Calculated properties

HSE06 ΔSCF on r2SCAN+rVV10 geometries predicts that a surface Al atom (bonded to 3 O, and to O of the adsorbate; 0.5 Å above the adsorbate-free surface's top heavy atom) beside intact adsorbed hexafluoroacetylacetone (enol) on clean (0001)-oriented α-Al₂O₃ surface (areal coverage of 0.73 per square nanometer) (remark: its lab check passed, but had no case like this; its calibration, in a metal, may not carry over; at best metastable, as a reacted form is lower; a bond of the surface opens) has a BE(Al 2p3/2) relative to E_vac of the surface prior to adsorption (single-line experimental calibration) of 78.96 eV.